Calculated properties

We ran r2SCAN molecular dynamics on the recoil ejection of W from the surface of initially bare W(110), then modified (added H: 10.6 per nm²) (kick along the outward normal to the W atom, which has 10 W-W and 3 W-H bonds to the surface and lies 1.06 Å below the highest atom, 0.85 nm² cell at 0 K) (remark: not checked against measurements; the free atom's calculated spin isn't the real one's) and found that its estimated outward kinetic energy of the ejected W atom after a recoil of 11.64 eV is 0.56 eV and its estimated outward kinetic energy of the ejected W atom after a recoil of 14.69 eV is 3.72 eV.